Computed values

Na2ScSbSe2S2 [P2/m, no. 10] by DFT-PBEsol -> volume 22.5 Å³/atom
TiTaAl4 [Cmcm, no. 63] by DFT-r2SCAN -> volume 15.8 Å³/atom
Zn3Al4Ga [R-3m, no. 166] by DFT-HSE06 -> volume 16.1 Å³/atom
La2Ru2SnSi [P4mm] by r2SCAN+SOC -> volume 23.3 Å³/atom
Ga2Al3N5 [I4/mmm] by DFT-r2SCAN -> volume 8.7 Å³/atom
Rb4HClBr2 [P2/m, no. 10] by DFT-HSE06 -> volume 37.8 Å³/atom
LiVOsSn [F-43m, no. 216] by SOGGA -> volume 14.4 Å³/atom
Au3InAl [P21/m] by DFT-r2SCAN -> volume 19.0 Å³/atom
Os4Sb4Te3S [P1] by DFT-HSE06 -> volume 21.1 Å³/atom
Cs3RbKNaAs2 [P3m1] by PET-OMat-S (machine-learned potential) -> volume 43.5 Å³/atom
BaSrCuAsO [Pm, no. 6] by DFT-r2SCAN -> volume 22.9 Å³/atom
Mg2GaIn3O8 [R3m, no. 160] by DFT-r2SCAN -> volume 12.1 Å³/atom
CsRb3Pt2Bi4 [Amm2, no. 38] by DFT-r2SCAN -> volume 38.9 Å³/atom
Co6Fe3Al2In [Immm, no. 71] by DFT-PBEsol -> volume 11.7 Å³/atom
CsRhS2 [C2/m, no. 12] by MACE-MPA-0 (machine-learned potential) -> volume 23.1 Å³/atom
ThCrS3 [Pnma, no. 62] by DFT-r2SCAN (remark: not the ground state; doubtful) -> volume 20.9 Å³/atom
Ag3Al [C2/c, no. 15] by r2SCAN+D3(BJ) -> volume 16.3 Å³/atom
SrSnS2 [P21/m] by r2SCAN+D3(BJ)-ATM -> volume 26.3 Å³/atom
In6Al3GaP4As6 [Pm, no. 6] by DFT-HSE06 -> volume 25.0 Å³/atom
Ga3Al2As3PSb [C2, no. 5] by MACE-MPA-0+D3(BJ) (machine-learned potential) -> volume 23.3 Å³/atom
Y3Ag2Al [P4/mmm, no. 123] by DFT-PBEsol -> volume 22.9 Å³/atom
AgTlO2 [R-3m, no. 166] by DFT-r2SCAN -> volume 16.3 Å³/atom
HgGaTeI [P3m1, no. 156] by DFT (LDA) -> volume 30.3 Å³/atom
LaSb2O4I [P4/mmm, no. 123] by SevenNet-l3i5 (machine-learned potential) -> volume 19.1 Å³/atom
Cu2HgSiS4 [I-42m, no. 121] by PET-OMAD-S (machine-learned potential) -> volume 18.7 Å³/atom
InGa2P2Sb [Cm, no. 8] by DFT-HSE06 -> volume 24.7 Å³/atom
Zr2AlN [C2/m, no. 12] by DFT-r2SCAN -> volume 16.4 Å³/atom
Zr4MoGe3 [I4/mcm] by DFT-r2SCAN -> volume 18.5 Å³/atom
Al4Te3S [Pm-3m, no. 221] by DFT-PBEsol -> volume 22.7 Å³/atom
HfNbSn2S8 [Pm] by r2SCAN+D3(BJ) -> volume 22.1 Å³/atom
Cs3SnSb3 [Cm, no. 8] by PET-MAD-S 1.6 (machine-learned potential) -> volume 45.1 Å³/atom
Co5NiB2 [C2, no. 5] by DFT-r2SCAN -> volume 9.2 Å³/atom